First-principles data

According to LAK on r2SCAN geometries, heavily selenium-doped SnO₂ (P42/mnm) with 1.04% oxygen-site substitution (5.7×10²⁰ cm⁻³) (periodic neutral dopants, r2SCAN lattice of the undoped material, dopant site symmetry m, SOC not included) (remark: not checked against measurements; another form is close in energy, and other methods may prefer it) has a theoretical mean energy of the second-lowest Se p level in the gap (above the valence band edge) of 0.63 eV, a theoretical bottom of the second-lowest Se p level in the gap (above the valence band edge) of 0.63 eV, a theoretical top of the second-lowest Se p level in the gap (above the valence band edge) of 0.65 eV, a filling of the second-lowest Se p level in the gap of 100 % and a share on Se of the second-lowest Se p level in the gap of 46 %.